With DFT-r2SCAN, we obtain for the strontium palladium arsenide Sr₂Pd₄As₃ [I-4m2] a cell parameter a of 4.338 Å, a c-axis length of 19.95 Å, a volumetric mass density of 7.304 g/cm3, an average nearest-neighbor distance of 2.657 Å, a shortest As–neighbor distance in the first coordination shell of 2.421 Å and a maximum first-shell bond length around arsenic of 2.887 Å.